First-principles data

- monoclinic NaAuP (sodium gold phosphide) (space group C2/m): DFT-HSE06 theoretical band gap 0.00 eV
- orthorhombic Ca₂Au₅Zn₅ intermetallic (space group Pmmm): DFT-r2SCAN unscreened plasma energy of free electrons 6.40 eV, least unscreened plasma energy over polarisations 5.47 eV, lowest plasmon 8.03 eV, plasmonic quality −ε1/ε2 at 633 nm 1.5, sunlight absorbed by an opaque piece 23 %, daylight through a 10 nm film 40 %
- monoclinic TlBa₄Bi₃O₁₂ (thallium barium bismuth oxide) (space group C2/m): DFT-r2SCAN plasma frequency 1.68 eV, rms Fermi velocity 4.58 ×10⁵ m/s, resistivity times mean free path 90.1 ×10⁻¹⁶ Ω m², lowest plasma frequency 1.58 eV, highest plasma frequency 1.80 eV, resistivity times mean free path along best axis 67.8 ×10⁻¹⁶ Ω m²
- orthorhombic CaLa₂H₈ (calcium lanthanum hydride) (space group Immm): DFT-HSE06 theoretical least direct gap 2.84 eV, theoretical band gap with spin-orbit coupling 2.02 eV
- monoclinic HfAuZn₁₁ intermetallic (space group C2/m): DFT-r2SCAN mean Bader basin volume (Hf) 16.9 Å³, mean Bader basin volume (Au) 20.6 Å³, mean Bader basin volume (Zn) 14.2 Å³
- hexagonal Ti₄SnC₂Sb (space group P6̄m2): DFT-r2SCAN colour CIELAB (L*) 74, colour CIELAB (a*) -1, colour CIELAB (b*) 5, colour CIELAB (C*) 5
- rhombohedral Y₃MgNi₁₄ intermetallic (space group R3m): DFT-r2SCAN plasma frequency 2.94 eV, rms Fermi velocity 2.35 ×10⁵ m/s, resistivity times mean free path 15.4 ×10⁻¹⁶ Ω m², lowest plasma frequency 2.41 eV, highest plasma frequency 3.17 eV, resistivity times mean free path along best axis 13.5 ×10⁻¹⁶ Ω m²
- hexagonal Sr₅O(PO₄)₃ (space group P6₃/m): DFT-r2SCAN volume 14.4 Å³/atom
- orthorhombic Cu₄Au₃Zn₄ intermetallic (space group Immm): DFT-r2SCAN mean interband ε2 from 800 to 2500 nm 22
- tetragonal CaLa₂Sn intermetallic (space group P4/mmm): DFT-r2SCAN theoretical band gap 0.00 eV
- orthorhombic sodium thiocyanate (space group Pnma): DFT-r2SCAN field gradient Vzz (Na) 0.42 ×10²¹ V/m², field gradient's asymmetry (Na) 0.76, quadrupole coupling size (Na) 1.05 MHz, highest NQR line (Na) 0.574 MHz, field gradient Vzz (C) -3.65 ×10²¹ V/m², field gradient's asymmetry (C) 0.05
- Sc6C2NS2 (space group C2/m): DFT-r2SCAN field gradient Vzz (S) 0.49 ×10²¹ V/m², field gradient's asymmetry (S) 0.28, quadrupole coupling size (S) 0.816 MHz, highest NQR line (S) 0.413 MHz
- tetragonal Ti₃RhP₂ (titanium rhodium phosphide) (space group P4̄m2): DFT-r2SCAN states at the Fermi level 0.74 per eV per atom
- tetragonal Sc₅Co₂Au intermetallic (space group I4/mcm): DFT-r2SCAN electrons per atom (filled shells, Sc 3d) 1.9, band centre from the Fermi level (filled shells, Sc 3d) -1.69 eV, electrons per atom (filled shells, Co 3d) 8.0, band centre from the Fermi level (filled shells, Co 3d) -1.74 eV, electrons per atom (filled shells, Au 5d) 9.5, band centre from the Fermi level (filled shells, Au 5d) -5.34 eV
- PuTeCl (space group P21/m): r2SCAN+rVV10 electron mass (at 8° from a) 17 m_e, electron mass (along b) 26 m_e, electron mass (at 8° from the normal to the ab plane) 48 m_e
- tetragonal Ca₂IrC (calcium iridium carbide) (space group P4/mmm): DFT-r2SCAN mean interband ε2 from 800 to 2500 nm 8.4
- orthorhombic SrSn₄ intermetallic (space group Cmcm): DFT-r2SCAN field gradient Vzz (Sr) 0.59 ×10²¹ V/m², field gradient's asymmetry (Sr) 0.89, quadrupole coupling size (Sr) 4.38 MHz, highest NQR line (Sr) 0.682 MHz
- MnNbO4 (space group Pm): r2SCAN+U shifted to the HSE06 gap onset of direct absorption at 1 per μm 3.57 eV, theoretical onset above band gap 0.31 eV, onset of direct absorption at 10 per μm 4.50 eV, direct absorption at 589 nm 0.00 per μm, efficiency of an ideal solar cell 0.5 μm thick by direct absorption 0.9 %
- tetragonal La₂MgInN (lanthanum magnesium indium nitride) (space group P4/mmm): DFT-r2SCAN elastic constant (C11) 143 GPa, elastic constant (C12) 27.8 GPa, elastic constant (C13) 52.3 GPa, elastic constant (C33) 91.6 GPa, elastic constant (C44) 62.3 GPa, elastic constant (C66) 35.1 GPa
- Sr6Pt2Ag (space group P-31m): DFT-r2SCAN formation energy -0.52 eV/atom
- Np2Rh3Pt3 (space group Pmmm): DFT-r2SCAN electrons per atom (filled shells, Pt 5d) 8.8, band centre from the Fermi level (filled shells, Pt 5d) -3.48 eV
- trigonal CsLiZrCl₆ (cesium lithium zirconium chloride) (space group P3̄1c): r2SCAN + spin-orbit coupling valence spin splitting 0.00 meV, valence spin splitting coefficient α 0.00 eV Å, conduction spin splitting 0.00 meV, conduction spin splitting coefficient α 0.00 eV Å
- monoclinic Li₂YScS₄ (lithium yttrium scandium sulfide) (space group P2/m): DFT-r2SCAN electron effective mass 0.64 m_e
- Li3Y2BiSe6 (space group C2/m): DFT-r2SCAN field gradient Vzz (Y) -0.194 ×10²¹ V/m², field gradient's asymmetry (Y) 0.61, field gradient Vzz (Bi) -4.61 ×10²¹ V/m², field gradient's asymmetry (Bi) 0.45, quadrupole coupling size (Bi) 47.1 MHz, highest NQR line (Bi) 7.72 MHz
- hexagonal Hf₃Ti₂As₃ (hafnium titanium arsenide) (space group P6₃/mcm): DFT-r2SCAN mean Bader basin volume (Hf) 16.4 Å³, mean Bader basin volume (Ti) 11.2 Å³, mean Bader basin volume (As) 22.4 Å³
- tetragonal RhSb₂O₆ (space group P4₂/mnm): DFT-r2SCAN (remark: metallic, and in good metals electrons carry most of the heat) bulk over shear modulus 2.48, longitudinal sound speed 6.73 km/s, transverse sound speed 3.45 km/s, mean sound speed 3.86 km/s, Debye temperature 504 K, minimum lattice thermal conductivity 1.5 W/(m K)
- tetragonal Y₂Pd₉In intermetallic (space group P4/mmm): DFT-r2SCAN colour CIELAB (L*) 78, colour CIELAB (a*) -1, colour CIELAB (b*) -2, colour CIELAB (C*) 3
- tetragonal Ba₃CaS₄ (barium calcium sulfide) (space group P4/mmm): r2SCAN+rVV10 shear modulus 28.3 GPa, Young's modulus 71.1 GPa, Poisson ratio 0.26, density 3.95 g/cm³, hydrostatic bulk modulus 48.7 GPa, universal anisotropy index 0.88
- monoclinic Tl₂Mn₂InS₆ (thallium manganese indium sulfide) (space group C2/m): DFT-HSE06 theoretical band gap 0.00 eV
- trigonal FeRhF₆ (iron rhodium fluoride) (space group P3̄1c): r2SCAN+U electron mass (in the ab plane) 7.3 m_e, electron mass (along c) 3.6 m_e
- KPu2Br8 (space group P-1): r2SCAN+rVV10 volume 34.9 Å³/atom
- monoclinic C₁₂H₅Cl₂F₄Hg₂NO₂ (space group P2₁): r2SCAN+rVV10 formation energy -0.34 eV/atom